Calculated properties

[r²SCAN] LuScZnIn [I4/mmm, #139], (110)-plane biaxial strain: +3%, cell clamped out of plane: density of states within about 0.2 eV of the Fermi level = 0.659 states/eV per atom, energy relative to the unstrained cell = 17.89 meV/atom, mean in-plane stress, positive in tension = 4.164 GPa
[MS-PBEl] MnSnS4 [P2/m, #10]: density of states within about 0.2 eV of the Fermi level = 0.052 states/eV per atom, spin polarisation near the Fermi level = 24.36 %, largest spin moment on one atom = 3.091 μB
[GGA-PBEsol] ScAl5N6 [P-4m2]: shear modulus (Hill average) = 84.71 GPa, Young's modulus (Hill average) = 221.3 GPa, elastic constant C11 = 366.2 GPa, elastic constant C12 = 49.65 GPa, elastic constant C13 = 153.8 GPa
[PET-MAD-S 1.6 (machine-learned potential)] WMo2 [P-1], -3% biaxial strain in the (010) plane: energy relative to the unstrained cell = 34.01 meV/atom, mean in-plane stress, positive in tension = -11.52 GPa
[optB88-vdW] W2SnS4Se2 [P3m1, #156] (remark: doubtful: it includes the strain energy of another functional's geometry): formation energy = -0.5 eV per atom
[r²SCAN] Sc3GaN4 [I4/mmm, #139], under an applied pressure of 7.5 GPa: lowest optical phonon at the zone centre (negative if imaginary) = 108.3 cm⁻¹
[PET-OMat-S (machine-learned potential)] Mo2Ru3Ag2Rh [Amm2, #38]: bulk modulus = 204 GPa
[rev-vdW-DF2] SnSeTe [P-3m1, #164]: calculated band gap = 0.0 eV
[GGA-PBEsol] BiO2 [C2/c, #15]: static dielectric constant = 30
[r²SCAN] Cs2KLuCl6 [Fm-3m, #225]: density = 3.375 g/cm³, mean distance to the nearest neighbour = 2.884 Å, lattice constant a = 11.09 Å, mean distance from the Lu site to its 6 nearest neighbours = 2.574 Å [expt.: a = 11.027 Å (elpasolite (cubic K2NaAlF6 type), powder X-ray diffraction)]
[AM05] AgPdAl2 [Fm-3m, #225]: lowest optical phonon at the zone centre (negative if imaginary) = 108.6 cm⁻¹
[HSEsol] CsAuS2 [P4/mbm, #127], in the unit cell of RbAuS2: calculated smallest direct gap = 2.395 eV
[N12] HfSn2O6 [P-31m]: lowest optical phonon at the zone centre (negative if imaginary) = 101.2 cm⁻¹, mean electronic relative permittivity = 4.365, long-wavelength refractive index (mean over directions) = 2.089, birefringence (extraordinary less ordinary index) = -0.067
[r²SCAN+D4] LiAu2BiCl6 [R-3, #148]: calculated smallest direct gap = 2.688 eV
[rVV10] BaS2O6 [R3], on the lattice of CaS2O6: lowest optical phonon at the zone centre (negative if imaginary) = 37.70 cm⁻¹
[GGA-PBEsol] La6MoO12 [R-3], +0.75% biaxial strain in the (10-10) plane (remark: without LO-TO splitting): highest zone-center phonon frequency = 704 cm⁻¹
[PBEsol on HSE06 bands + spin-orbit coupling] AlBNP [P3m1, #156], under an applied pressure of 10 GPa: electron mobility at 300 K (mean over directions) = 401.0 cm²/(V s), electron mobility at 300 K (in the basal plane) = 342.3 cm²/(V s), electron mobility at 300 K (along c) = 518.5 cm²/(V s), hole mobility at 300 K (mean over directions) = 209.4 cm²/(V s), hole mobility at 300 K (in the basal plane) = 286.4 cm²/(V s), hole mobility at 300 K (along c) = 55.30 cm²/(V s)
[GGA-PBEsol] RuPd2NiGe2 [P-4m2, #115]: resistivity at 300 K = 68 μΩ cm
[DFT-LDA] MgBi2O6 [P42/mnm] (remark: doubtful: the k-points may have missed a band edge, or a crossing of bands): calculated band gap = 0.2 eV [expt.: band gap 1.61 eV (trirutile)]
[r²SCAN] In2Ga3P3Se3 [Pmm2, #25]: volume = 24 Å³ per atom
[r²SCAN+rVV10] Cs3RbAg2Bi2 [Pm] (remark: doubtful: it includes the strain energy of another functional's geometry): formation energy = -0.4 eV per atom
[TPSSh] CsYTe2 [P-3m1]: calculated band gap = 2.0 eV
[r²SCAN] BeZnSn2As4 [I-42m, #121]: lowest optical phonon at the zone centre (negative if imaginary) = 74.86 cm⁻¹, mean lattice thermal conductivity at 300 K = 20.16 W/(m K), lattice thermal conductivity across the c axis at 300 K = 21.39 W/(m K), lattice thermal conductivity along the c axis at 300 K = 17.70 W/(m K), mean lattice thermal conductivity at 300 K with a single isotope of each element = 21.28 W/(m K)
[HSE] Ta2TiN3 [Amm2, #38]: density of states within about 0.2 eV of the Fermi level = 0.365 states/eV per atom